Calculated properties

According to r2SCAN on HSE06 geometries, a Mn(Si) center in diamond cubic silicon (charge -2, spin 5/2, about Td symmetry, nucleus: Si with 4 Si at 2.33 to 2.36 Å, 3.87 Å from the atom with the most spin, mean of 12 alike) has a net spin within the atom's Voronoi cell of 0.019 electrons.
According to r2SCAN on HSE06 geometries, B on C's site next to a vacancy of C in 4H-SiC (P63mc) (4H polytype, charge 0, spin 1/2, on the quasi-cubic site of C and the quasi-cubic site of C, about C1 symmetry, nucleus: Si with 2 C at 1.87 Å and 1 B at 1.92 Å, 3.23 Å from the atom with the most spin) has a net spin within the atom's Voronoi cell of 0.116 electrons.
According to PBEsol on HSE06 geometries, the Vac(O)–Ti(Hf) center in monoclinic hafnium oxide (P2_1/c) (charge -1, spin 1/2, on the O site with 3 Hf at a mean 2.08 Å, about C1 symmetry, nucleus: Ti with 6 O at 2.04 to 2.41 Å, part of the defect and with the most spin) has a net spin within the atom's Voronoi cell of 0.870 electrons.